Calculated properties

BeSiTe₃ (Pcca, #54)
functional: r2SCAN+rVV10
E_form: -0.19 eV/atom

Mg₆SiSb₂Te (P1, #1)
functional: PBE
total magnetic moment per atom: 0.00 μB per atom